Q: What does optB88-vdW give for trigonal TiPt2S2Se4 (#156) ((0001)-plane biaxial strain: -0.5%)?
A: The density of states N(E) averaged over approximately EF ± 0.2 eV is 0.242 states/eV per atom.

Task: estimate the r²SCAN+rVV10 result for orthorhombic W2CoB2 (#71).
Answer: density of states N(E) averaged over approximately EF ± 0.2 eV 0.469 states/eV per atom

Task: estimate the r2SCAN result for tetragonal CaFe2Si2 (#139).
Answer: density of states N(E) averaged over approximately EF ± 0.2 eV 0.433 states/eV per atom, spin polarization near the Fermi level 41.24 % and highest spin magnetic moment among all atomic sites 2.269 μB

Q: What does SOGGA give for tetragonal ZrTa (#129)?
A: The density of states N(E) averaged over approximately EF ± 0.2 eV is 1.313 states/eV per atom, the average Fermi velocity is 4.054 10⁵ m/s, the G_VRH is 50.11 GPa, the Young's modulus (Voigt–Reuss–Hill average) is 133.3 GPa, the c11 is 207.6 GPa and the c12 is 89.40 GPa.